amorphous In-Ga oxide (In:Ga = 1:2), O atom (bonded to 3 Ga at 1.84 to 1.88 Å), defect-free, quenched sample 1 | LAK on r2SCAN geometries (remark: such values missed their lab check; a learned potential made the glass) | ¹⁷O quadrupole coupling constant (C_Q) 5.67 MHz
InGaZnO4 (P2/m), interstitial F next to interstitial H, Ga and Zn ordered in rows, charge 0, atom: F with 1 Ga at 1.93 Å, 2 Zn at 1.99 to 2.04 Å and 3 O at 2.24 to 2.32 Å, part of the defect | r2SCAN meta-GGA | F Bader charge q (ground state) -0.79 e
Al(CH₃)F₂* on γ-TiAl(110) with Al termination | detailed balance with unit sticking on RPBE//rev-vdW-DF2 (remark: the same calculation in rev-vdW-DF2 missed its lab check on binding energies) | log10(k_des/s⁻¹) at 200 °C 4.3 | log10(k_des/s⁻¹) at 300 °C 6.5 | log10(k_des/s⁻¹) at 400 °C 8.1
Mo (110), bare, MoOCl4 adsorbed on a full inhibitor layer of acetylacetone (enol) (bound by Hacac → C5H7O2* + ½ H2; 3.3 per nm²), supercell area 1.54 nm², p_gas = 10 Pa | transition-state theory on optB88-vdW//r2SCAN+rVV10 (remark: not checked against measurements; each molecule is taken to wait as the bound ion; the adsorbed precursor is ionized, so this holds only at about one per cell; with estimated vibrations) | common logarithm of the fraction of sites occupied by the intact molecule at equilibrium at 400 °C, disregarding reactions -0.1